## zinc-blende-type GaN alloyed with Sr and Hf at cation fractions of 8.33% and 8.33%, respectively, fully relaxed, single Ga40Sr4Hf4N48 SQS
r2SCAN+rVV10 results
effective coordination of N atoms: 3.7
mean bond distance of N to its bonded neighbours: 1.968 Å

## Ni(111) (clean), band of the Ni-O stretch of O bonded to Mo and Ni (2 modes per cell) at the reacting site after the step MoO2Cl2 → MoO2Cl* + Cl*, in-plane cell area of 0.8 nm²
PBEsol results
remark: such values missed their lab check in r2SCAN+rVV10; the product may have lower forms
harmonic vibrational frequency (intensity-weighted average): 357 cm^-1

## WO3(001) (monoclinic, clean surface), ordered monolayer of the thiol C11H25NS (R-SH → RS* + H*, R = 11-aminoundecyl, H* on a surface anion), 2-molecule cell, 3.69 molecules/nm²
BEEF-vdW on rev-vdW-DF2 geometries results
remark: not checked against measurements; protons moved, so the layer isn't quite the equation's product
grafting energy per molecule from the vapour onto the ungrafted surface (favourable when negative): -1.31 eV

## HfZrO4 [Pc], Y-H pair (Y(Zr)–H(i)), polar orthorhombic phase, Hf and Zr in alternate (001) planes, charge +1, spin 1/2, about C1 symmetry, nucleus: Hf with 7 O at 2.05 to 2.22 Å, 2.15 Å from the atom with the most spin
HSE06 results
remark: a lower, rearranged state exists; the isotropic part lacks core polarization
¹⁷⁷Hf principal hyperfine coupling constant (smallest in magnitude): -20.7 MHz
intermediate-magnitude principal value of the ¹⁷⁷Hf hyperfine tensor: -22.2 MHz
principal component of A(¹⁷⁷Hf) with the largest absolute value: -23.5 MHz

## α-Al2O3, Zn-H pair (Zn(Al)–H(i)), overall spin moment 0 μB when the defect charge is 0, 1 μB when it is -1, metastable arrangement when it is 0
HSE06 results
remark: one charge is never the lowest (negative U); one vibration describes it poorly; from an extrapolated curve; such values missed their lab check
HR factor, q = -1, starting at the q = 0 geometry: 63

## monoclinic ZrO2, Ge-Hf pair (Ge(Zr)–Hf(Zr)), in the q = -2 charge state
r2SCAN results
remark: such values missed their lab check
initial-state O 1s BE shift vs. the perfect crystal (avg. of 2 atoms, 1.3 Å from defect center): -0.26 eV
defect-induced change in the 1s binding energy of one oxygen atom 2.5 Å from the center of the defect (initial-state model, relative to the perfect crystal): -0.29 eV
initial-state O 1s core-level binding-energy shift relative to the perfect crystal (single atom 2.6 Å from the defect center, lower value of the 2 inequivalent sites at that distance): -0.36 eV
O 1s BE shift vs. defect-free bulk in the initial-state approximation (single atom 2.6 Å from the defect centre, higher-valued of 2 environments at this distance): -0.26 eV
initial-state O 1s core-level binding-energy shift relative to the perfect crystal (single atom 3.0 Å from the defect center, lower value of the 2 inequivalent sites at that distance): -0.64 eV
O 1s BE shift vs. defect-free bulk in the initial-state approximation (single atom 3.0 Å from the defect centre, higher-valued of 2 environments at this distance): -0.35 eV

## single Mo atom on freestanding 1H-MoTe2 monolayer with one Te vacancy in the top Te layer, where the adatom comes to rest from above, 2D periodic sheet model with 62 atoms
HSE06+rVV10 on r2SCAN+rVV10 geometries results
HOMO level, with the atom-side vacuum level as zero: -5.08 eV
lowest unoccupied level relative to vacuum on the atom side: -4.13 eV

## germanium at the Σ19 (116)[1-10] symmetric tilt boundary of body-centered cubic Mo, solute coverage of one atom per 0.61 nm²
RPBE results
remark: the same calculation in r2SCAN missed its lab check
segregation energy at the preferred site with respect to the substitutional position in bulk Mo (negative = exothermic): -1.26 eV

## Nb4N3 [I4/mmm], iridium impurity atoms dissolved, chemical-potential range limited by precipitation of the pure elements or by vacancies forming spontaneously, without other compounds as competing phases
PBEsol on r2SCAN geometries results
remark: not checked against measurements
Nb-rich equilibrium activation enthalpy of interstitial diffusion, with its most stable site as the zero of energy: 4.89 eV
N-rich equilibrium activation enthalpy of interstitial diffusion, with its most stable site as the zero of energy: 6.93 eV

## polar orthorhombic (Pca21) Hf0.5Zr0.5O2 with Ag on 6.25% of the cation sites and compensating vacancies on 4.69% of the O sites, fully relaxed, single Hf15Zr15Ag2O61 SQS
r2SCAN+rVV10 results
mean Born dynamical charge of Ag: 1.29 e
mean Born dynamical charge of Hf: 5.19 e
mean Born dynamical charge of Zr: 5.31 e
mean Born dynamical charge of O: -2.62 e

## H/Ge(110) at a coverage of one H on every top-layer Ge atom, etch step (*Ge)(*GeH)GeBr2 + HBr(g) → (*Ge)GeBr3 + *GeH2 (HBr breaking the Ge-Ge chain bond; once the site has reacted with 1 HBr), simulation cell of 1.36 nm²
HSE06-D3(BJ)//r2SCAN+rVV10 results
remark: not checked against measurements; other bonds change too
product energy relative to the separated reactants: 0.14 eV

## zircon-type HfSiO4, substitutional La on the Hf site, charge 0, spin 1/2, about C1 symmetry, nucleus: Si with 4 O at 1.61 to 1.66 Å, 2.85 Å from the atom with the most spin
PBEsol on HSE06 geometries results
remark: the defect's images may have set the spin's place
Voronoi spin population of the atom: -0.002 electrons